DFT (r2SCAN) gives tetragonal Fe2PtPdNi2 (P4/mmm, no. 123) an a-axis length of 2.660 Å, a unit-cell parameter c of 10.78 Å, a ρ of 11.55 g/cm^3, an average nearest-neighbor distance of 2.544 Å and a minimum atomic pair distance r_min of 2.491 Å.

DFT (r2SCAN) gives a (100) film of V2WSi2 (thickness ≈ 10 Å, indices referred to the ordered cell, Nb substituted for the outermost V) a workfunction of 4.24 eV.